When strontium yttrium niobium oxide (Sr2YNbO6) (space group P2_1/c) is calculated with PBEsol, the shear modulus is 75 GPa and the Young's modulus is 192 GPa.
We ran r2SCAN+U+rVV10 on Cu2V2O7 (space group P-1) and found that its shear modulus is 31 GPa and its Young's modulus is 72 GPa.
When ordered OsGe0.25Si0.75 (space group R3) is calculated with r²SCAN, the shear modulus is 84 GPa and the Young's modulus is 223 GPa.
We ran r²SCAN on Ti18Mo6N23 (space group Pmmm) and found that its shear modulus is 186 GPa and its Young's modulus is 464 GPa.
We ran r2SCAN+rVV10 on SiTe2 (space group R3) and found that its shear modulus is 9 GPa and its Young's modulus is 23 GPa.
When thallium tungsten oxide (Tl2WO6) (space group Pbcn) is calculated with r²SCAN, the shear modulus is 36 GPa and the Young's modulus is 95 GPa.
When GeSiS3 (space group P2_1/c) is calculated with r²SCAN, the shear modulus is 7 GPa and the Young's modulus is 17 GPa.
We ran r²SCAN on Cu2SrGeSe2S2 (space group P3_121) and found that its shear modulus is 29 GPa and its Young's modulus is 74 GPa.
When Zr8O3N (space group C2/m) is calculated with r²SCAN, the shear modulus is 100 GPa and the Young's modulus is 251 GPa.
When ordered Sn0.2Ge0.4Si0.4 (space group I-4) is calculated with r2SCAN+rVV10, the shear modulus is 52 GPa and the Young's modulus is 128 GPa.
We ran r2SCAN+U on Ca2Cu6Pt7AuO24 (space group P-1) and found that its shear modulus is 76 GPa and its Young's modulus is 205 GPa.
When Li3TeF (space group Pm-3m) is calculated with r2SCAN+rVV10, the shear modulus is 34 GPa and the Young's modulus is 81 GPa.